At the harmonic transition-state theory on rev-vdW-DF2 level, the reaction Ta(HCl)NCl* → TaNCl* + HCl* on N-terminated ε-TaN(10-11) (remark: this method missed its lab check on barriers; a reactant or product has no intact minimum) shows a log10 of the forward rate coefficient in s⁻¹ at 200 °C of 9.4, a log10 of the forward rate coefficient in s⁻¹ at 300 °C of 10.0 and a log10 of the forward rate coefficient in s⁻¹ at 400 °C of 10.5. According to r2SCAN-D4//PBE0-D3(BJ), gaseous [MoBr4]2 (remark: a ground state's spin is unsure) has an energy of the broken-symmetry singlet relative to the quintet of 2.5 kJ/mol. At the a collision-limit estimate on CCSD(T)//PBE0-D3(BJ) level, the gas-phase reaction Sn(Me-amd)2 → Sn(Me-amd) + Me-amd (Me-amd: N,N'-dimethylacetamidinato) (remark: not checked against measurements; the program warned about an electronic state) shows a maximum possible log10 k∞ at 200 °C, k∞ in s⁻¹ of -15.6, a maximum possible log10 k∞ at 300 °C, k∞ in s⁻¹ of -9.3 and a maximum possible log10 k∞ at 400 °C, k∞ in s⁻¹ of -5.0. According to r2SCAN, an O atom (bonded to 2 In and 2 Zn; 3.18 Å from the defect) at an O vacancy (charge 0; the missing O was bonded to 1 In and 3 Zn; nearest metals Zn at 1.7 Å, Zn at 1.8 Å, In at 2.0 Å, Zn at 2.4 Å and In at 3.3 Å) in amorphous In-Zn oxide (In:Zn = 1:3) (remark: not checked against measurements; a learned potential made the glass; with the core hole its sign may differ) has an initial-state O 1s core-level binding energy shift relative to the O average in the defect-free film of -0.07 eV and an initial-state O 1s core-level shift (CLS) from the same atom's binding energy in the pristine structure of 0.05 eV. At the B2GP-PLYP-D3(BJ)//ωB97X-D3(BJ) level, gaseous Bi(OMe) (name: methoxobismuth) (remark: not checked against measurements) shows a vertical ionization energy of 7.57 eV, an adiabatic ionization energy (AIE) of 7.52 eV, a VEA of 1.04 eV, an adiabatic EA of 1.22 eV and an anion vertical detachment energy of 1.21 eV. According to LAK on r2SCAN geometries, an O atom (bonded to 3 Ga at 1.85 to 1.86 Å) in amorphous multicomponent oxide with In, Ga and Zn cations in a mole ratio of 1:3:2 (quenched structure 7, no defects) (remark: such values missed their lab check; a learned potential made the glass) has a ¹⁷O C_Q of 5.09 MHz. According to PBEsol ΔSCF on r2SCAN+rVV10 geometries, an F atom (bonded to Si; one of 2 alike) of intact adsorbed SiF4 on bare (110) face of NiAl (1.08 nm⁻² coverage) (remark: its lab check passed, but had no case like this; partly dissociated, with a bond stretched by over 18%) has a F 1s BE (vs. EF, one-point calibration to experiment) of 685.72 eV. According to transition-state theory on HSE06-D3(BJ)//r2SCAN+rVV10, the reaction N-GaMe2* + H → N-GaMe(CH2)* + H2 (hydrogen abstraction by a radical; following N-H* + GaMe3 → N-GaMe2* + CH4; the grafted Ga is bonded to one N and one NH2 of the surface) on NH2/H-terminated GaN(10-10), with one NH2 per surface Ga and one H per surface N (slab model with a 0.99 nm² lateral cell) (remark: not checked against measurements) has a log10(rate/s⁻¹) per free site from the gas at 1 Torr, 100 °C of 2.7, a log10(rate/s⁻¹) per free site from the gas at 1 Torr, 200 °C of 3.1, a log10(rate/s⁻¹) per free site from the gas at 1 Torr, 300 °C of 3.5 and a log10(rate/s⁻¹) per free site from the gas at 1 Torr, 400 °C of 3.7. At the ωB97M(2)//PBE0-D3(BJ) level, the gas-phase reaction BiH2(NH2) → BiH + NH3 (remark: not checked against measurements; spin-orbit coupling is treated only roughly) shows a ΔH_298K for the reaction of -26.8 kJ mol⁻¹. At the r2SCAN+rVV10 level, a freestanding (-101)-oriented monoclinic HfO2 (P21/c) thin film with a thickness of 8 cation layers (biaxial strain ε = +1.5%, bare surfaces) (remark: this method missed its lab check) shows a surface relaxation of the metal-layer spacing d_1,2 compared with the bulk crystal (first layer outermost, mean of both surfaces) of -12.9 %, a surface relaxation of the metal-layer spacing d_2,3 compared with the bulk crystal (first layer outermost, mean of both surfaces) of -5.8 %, a surface relaxation of the metal-layer spacing d_3,4 compared with the bulk crystal (first layer outermost, mean of both surfaces) of 1.8 % and a surface relaxation of the metal-layer spacing d_4,5 compared with the bulk crystal (first layer outermost, mean of both surfaces) of -4.0 %. According to HSE06 ΔSCF on r2SCAN geometries, In on Ga's site next to a vacancy of O in β-Ga2O3 [C2/m] (charge 0, on the O site with 3 Ga at 1.84 to 1.94 Å and the Ga site with 4 O at 1.84 to 1.87 Å, atom: O with 2 Ga at 1.90 to 1.91 Å and 1 In at 2.08 Å, 2.1 Å from the defect) (remark: such values missed their lab check) has an oxygen 1s core-electron binding energy minus its value at the same site in the defect-free lattice of -0.72 eV and an O 1s BE shift referenced to the mean over O sites in the pristine host of -0.95 eV. According to r2SCAN, ZrO2 in the tetragonal P42/nmc structure with Er replacing 6.25% of the cations, charge-balanced by vacancies on 1.56% of the O sites (-2% biaxial strain relative to the polar phase's (001) plane, lowest-energy orientation for this phase, one Zr30Er2O63 SQS cell) (remark: not checked against measurements) has a pseudocubic lattice parameter, shortest axis of 4.985 Å, an intermediate edge length of the pseudocubic cell of 5.150 Å and a longest edge of the pseudocubic cell of 5.189 Å. At the r2SCAN+rVV10 level, a C atom (bonded to 3 H and C; one of 2 alike) of intact adsorbed iPrOH on clean Ir(111) (0.98 nm⁻² coverage) shows a shortest C–H bond length of 1.09 Å, a max. C-H bond distance of 1.10 Å, a bonded C–C distance of 1.51 Å and a z coordinate relative to the highest non-hydrogen atom of the slab without adsorbate of 3.5 Å. At the PBEsol level, La,W-codoped polar orthorhombic ZrO2 (Pca2₁) with 6.25% La and 3.12% W on the cation sites (zero external stress, one Zr29La2WO64 SQS supercell, one domain, index 1 for the long axis and 3 for the polar axis, pointing along P relative to fluorite) (remark: not checked against measurements) shows a piezoelectric modulus e33 of -1.80 C/m², a piezoelectric modulus e31 of -1.97 C/m², a piezoelectric modulus e32 of -1.81 C/m², a piezoelectric modulus e15 of -0.28 C/m² and a piezoelectric modulus e24 of 0.76 C/m². According to HSE06+rVV10 on r2SCAN+rVV10 geometries, one Sr atom on free-standing graphene with a six-atom hole (one ring) whose 6 rim atoms are replaced by O (remark: the same calculation in r2SCAN+rVV10 missed its lab check) has an Eb at the lowest-energy site, relative to the free atom (positive = bound) of 2.06 eV and a ΔE_min (ref. adatom on pristine sheet) of -1.04 eV. At the LAK on r2SCAN+rVV10 geometries level, As-doped 2H-WS2 (P63/mmc) with 1.56% of S sites substituted (5.7×10²⁰ cm⁻³) (bulk layered compound, periodic impurities in the neutral charge state, lattice vectors from r2SCAN+rVV10 before doping, SOC off) (remark: not checked against measurements) shows a Fermi level position below the valence band maximum of 0.341 eV and a depth of the Fermi level below the CBM of 1.488 eV. According to r2SCAN+rVV10, the reaction Y-O + HF → Y-F + H-O of one molecule with one Y-O bond in Y2Si2O7 glass (one representative scissile bond (2.44 Å), attacked Y centre bound to 7 O, leaving-group O bound to 1 Si and 2 Y at 102° and 136° to the scissile bond) (remark: a learned potential made the glass; other bonds change too; the molecule falls apart with no barrier) has a zero-point energy correction to the reaction energy (relative to the free gas and the empty glass) of 0.11 eV. At the r2SCAN level, Ag diffusing by the vacancy mechanism in tantalum carbide (TaC) [Fm-3m] (substitutional on the C site, paired with V_C) (remark: not checked against measurements) shows an Eb(solute–vacancy), with Eb > 0 for attraction of 0.11 eV. According to optB86b-vdW, multilayer MoSe2 with 6 layers ordered AbA, BcB, CaC, AbA, BcB, CaC from the bottom up (stacking notation starts at the bottom, capitals mark anions) (remark: not checked against measurements) has a van der Waals gap between the facing atomic planes of layers 1 and 2 from the bottom of 3.166 Å, a van der Waals gap between the facing atomic planes of layers 2 and 3 from the bottom of 3.168 Å, a van der Waals gap between the facing atomic planes of layers 3 and 4 from the bottom of 3.169 Å, a van der Waals gap between the facing atomic planes of layers 4 and 5 from the bottom of 3.168 Å and a van der Waals gap between the facing atomic planes of layers 5 and 6 from the bottom of 3.167 Å. According to r2SCAN+rVV10, the reaction C6H6N* + H2 → aniline + H* at a full inhibitor layer of aniline (bound by aniline + OH* → C6H6N* + H2O; 2.3 per nm²) on hydroxylated ZrO2(-111) in the monoclinic phase, with 4.5 bridging OH/nm² (1.33 nm² of surface per supercell) has a r(H–Zr) for the bond formed, product structure of 1.95 Å. At the scalar-relativistic MP2 level, the carbon–strontium neutral-atom pair in isolation (lowest-energy state found, with respect to the isolated atoms) (remark: not checked against measurements) shows a potential energy of interaction with the atoms 0.9 Å apart of 68.66 eV, a potential energy of interaction with the atoms 1 Å apart of 41.39 eV, a potential energy of interaction with the atoms 1.1 Å apart of 25.06 eV, a potential energy of interaction with the atoms 1.2 Å apart of 15.32 eV, a potential energy of interaction with the atoms 1.3 Å apart of 9.433 eV and a potential energy of interaction with the atoms 1.4 Å apart of 5.755 eV. According to HSE06 + Boltzmann transport with a constant mean free path, Pt4Lu3 [R-3] (at the r2SCAN equilibrium geometry) (remark: not checked against measurements) has an orbital contribution to the transverse MR ratio (3-axis avg., B·λ = 100 T·nm) of 2.7 %, an orbital contribution to the transverse MR ratio (3-axis avg., B·λ = 1000 T·nm) of 61 %, a three-axis-averaged longitudinal orbital magnetoresistance at Bλ = 100 T·nm of 1.5 % and a three-axis-averaged longitudinal orbital magnetoresistance at Bλ = 1000 T·nm of 26 %. At the PBEsol + Boltzmann transport level, fcc Rh(110) surface with one H adatom per surface cell (surface unit cell of area 123 Å²) (remark: the same calculation in r2SCAN missed its lab check) shows a surface diffuseness 1 − p (0 = fully specular) of 0.508, a Δρ·d per surface, thick-film limit, averaged over current directions of 3.05 μΩ cm nm, a dρ/d(1/t) per surface in the thick-film limit, J ∥ [1-10] of 2.34 μΩ cm nm, a dρ/d(1/t) per surface in the thick-film limit, J ∥ [001] of 3.75 μΩ cm nm, a cross section for diffuse scattering per defect of 3.3 Å² and a resistivity-thickness product increment from surface defects, per unit areal density (1 nm⁻²), referenced to the clean surface of 0.20 μΩ cm nm. At the r2SCAN+rVV10 level, SiH2Cl2 on clean Si0.5Ge0.5(100), p(2×2) reconstruction with asymmetric (buckled) dimers (coverage 0.82 per nm², reacted: split into SiH2Cl (on Ge) and Cl (on Si), 1 Si-Cl bond opened) (remark: this method missed its lab check; one random arrangement of the alloy; other products may be lower) shows a reactive adsorption energy relative to the gas-phase molecule (negative = exothermic) of -2.03 eV.